Calculated properties

[DFT (r2SCAN)] In3AlN4 (Cm), (10-1) surface: surface formation energy = 1.55 J/m^2
[r²SCAN+rVV10] Bi₃LaS₆(100) surface (P2₁/m, No. 11): surface formation energy = 0.48 J/m^2
[DFT (r2SCAN)] Cs2ZrF6 (P-3m1), (01-12) surface: surface formation energy = 0.18 J/m^2
[DFT (r2SCAN)] HfMoNb₂(101) surface (Immm, No. 71): surface formation energy = 2.43 J/m^2